Calculated properties

| crystal | case | functional | remark | result |
|---|---|---|---|---|
| SiN(CH3)2* + H* → HN(CH3)2* + Si* on Mo3Si (110), Si-terminated surface | - | rev-vdW-DF2 | not checked against measurements | ΔE_rxn (species adsorbed separately) -0.31 eV |
| a-InGaZnO4 | Ga atom (bonded to 5 O; 3.82 Å from the defect) at an O vacancy (charge +2; the missing O was bonded to 2 In and 1 Zn; nearest metals Zn at 2.1 Å, In at 2.2 Å, In at 2.4 Å, Ga at 3.1 Å and Ga at 3.4 Å) | HSE06 on r2SCAN geometries | such values missed their lab check; a learned potential made the glass | ⁷¹Ga quadrupolar coupling constant C_Q -26.5 MHz |
| clean Ru(0001) surface | surface Ru atom (bonded to H and 9 Ru, and to N of the adsorbate; 0.1 Å above the adsorbate-free surface's top heavy atom) beside the adsorbed product of the step NH3 → NH2* + H* (NH3 dissociates at a bond to H), coverage 0.99 per nm² | r2SCAN+rVV10 | the product may have lower forms | Ru–H bond length 1.86 Å; Ru-Ru bond length (min) 2.61 Å; longest Ru-Ru bond distance 2.77 Å; Ru–N bond length to the adsorbate 2.11 Å |
| Ti(OMe)4 adsorbed on bare Ge(100), with buckled dimers (p(2×2)) | coverage 0.78 per nm², intact | r2SCAN+rVV10 | - | surface deformation energy 0.50 eV; ΔE_def of the adsorbate 1.24 eV; interaction energy (E_int) of the distorted fragments, adsorbate and surface -3.31 eV; Ec^nl contribution to E_ads -0.58 eV |
| step in which adsorbed MoH2 and adsorbed H react to give adsorbed MoH and adsorbed H2 on Mo(110) | - | r2SCAN+rVV10//rev-vdW-DF2 | this method puts whole depositions too far uphill | ΔE_rxn (species adsorbed separately) 1.07 eV |
| ferroelectric orthorhombic (Pca2_1) ZrO2 with 3.12% uncompensated oxygen vacancies (per O site) | (001) film at 0% biaxial strain, Zr32O62 cell | r2SCAN+rVV10 | not checked against measurements | a 5.269 Å; b 5.063 Å; c 5.063 Å |
| cyclo-[CH(SiCl2)CHCHCHCH] on Si-terminated NbSi2(10-12) | - | rev-vdW-DF2 | - | net Bader charge of the adsorbate -1.70 e; ΔΦ upon adsorption (1 adsorbate per 1.53 nm²) -0.20 eV; highest harmonic vibrational frequency of the adsorbate 3114 cm⁻¹ |
| H-covered Si(001)-2×1, strained by −1.5% in its plane | reaction H* + H* → H2(g) (recombinative desorption) at the two atoms of one dimer (Si-H and Si-H), 2.29 nm² cell | transition-state theory on rev-vdW-DF2//r2SCAN+rVV10 | r2SCAN+rVV10 missed its lab check on barriers | log10 of the rate constant in s⁻¹ at 400 °C -5.0; log10 of the rate constant in s⁻¹ at 600 °C -0.8; log10 of the rate constant in s⁻¹ at 800 °C 1.9; log10 of the rate constant in s⁻¹ at 1000 °C 3.7 |
| amorphous In-Ga oxide (In:Ga = 1:1) | Ga atom (bonded to 4 O; 3.95 Å from the defect) at an O vacancy holding two H (charge 0; as two H on metals; the missing O was bonded to 1 In and 2 Ga; nearest metals Ga at 1.9 Å, Ga at 2.0 Å, In at 2.2 Å, In at 3.5 Å and Ga at 3.7 Å) | LAK on r2SCAN geometries | such values missed their lab check; a learned potential made the glass | ⁷¹Ga quadrupolar coupling constant C_Q 8.5 MHz |
| clean (100)-oriented TiN surface | reaction Ru(chd)(CO)3 → Ru(chd)(CO)2* + CO* (Ru(chd)(CO)3 = tricarbonyl(1,3-cyclohexadiene)ruthenium) at a full inhibitor layer of bis(dimethylamino)dimethylsilane (bound by SiMe2(NMe2)2 → SiC4H12N* + C2H6N*; 1.1 per nm²), less one molecule per cell,, 1.78 nm² cell | r2SCAN+rVV10 | not checked against measurements | energy of the adsorbed products relative to the separated reactants -0.56 eV |
| amorphous 5:1:6 indium-gallium-zinc oxide | Zn atom (bonded to 5 O at 1.96 to 2.40 Å), defect-free, quenched sample 1 | r2SCAN with semicore states | such values missed their lab check; a learned potential made the glass | ⁶⁷Zn C_Q -17.5 MHz |
| rutile TiO2 with 1 Si for Ti in 8 formula units | (110) film at +2% biaxial strain, space group C2, the ideal rutile cell's axes a ≤ b, single domain at 0 K and fixed strain | r2SCAN+rVV10 with PBEsol's Born charges and ε∞ | this method missed its lab check; functionals disagree on how polar it is; for one orientation of the dopants; the cell is polar, so this may be a frozen ferroelectric's response; undoped rutile TiO2 comes out much too soft | mean static relative permittivity 183; through-thickness static relative permittivity 100; total (electronic + ionic) dielectric constant along a 110; εb(0) 110; static dielectric constant along c 329 |
| AlN with dual cation substitution by Ca (4.17%) and Zr (4.17%) in the layered-hexagonal (h-BN-type) phase, layers held planar | stress-free, one quasi-random Al44Ca2Zr2N48 cell | r2SCAN+rVV10 | - | cell volume per cation 20.31 Å³; ratio of the c to the a lattice parameter 1.260 |
| pair of neutral O and In atoms in vacuum | lowest electronic state found, the interaction energy over the bare nuclei's repulsion | scalar-relativistic r2SCAN | not checked against measurements | screening function of the repulsive pair potential at 1.1 Å 0.00702; screening function of the repulsive pair potential at 1.2 Å 0.00433; screening function of the repulsive pair potential at 1.3 Å 0.00238; screening function of the repulsive pair potential at 1.4 Å 0.00100; screening function of the repulsive pair potential at 1.5 Å 6.31e-05; screening function of the repulsive pair potential at 1.6 Å -0.000553 |
| pristine α-Al2O3(0001) | surface O atom (bonded to 5 Al; 2.2 Å below the adsorbate-free surface's top heavy atom; one of 2 alike) beside reacted InMe3 (split into CH3In (on O) and 2 × CH3 (on Al)), coverage 0.73 per nm² | r2SCAN on r2SCAN+rVV10 geometries | other products may be lower | atoms-in-molecules (AIM) charge on O in the ground state -1.70 e; atoms-in-molecules (AIM) charge on O with the core vacancy present and its charge counted -0.99 e; range of initial-state O 1s core-level shifts among like atoms (max − min) 0.06 eV |
| amorphous In-Ga-Zn oxide (In:Ga:Zn = 4:2:3) | In atom (bonded to 5 O and 1 H; to 5 O without the defect; 2.14 Å from the defect) at interstitial H (charge -1; as H on metal; nearest metals Zn at 1.6 Å, In at 2.1 Å, In at 2.9 Å, In at 3.0 Å and In at 3.1 Å) | r2SCAN | not checked against measurements; a learned potential made the glass; usually not the lowest form at this charge; without the cell's charged background, about 0.2 eV higher per unit of positive charge; with the core hole its sign may differ | In 1s binding energy shift without final-state effects, relative to the In average in the defect-free film -0.45 eV; initial-state chemical shift of the In 1s XPS binding energy from the same atom's defect-free value -0.23 eV |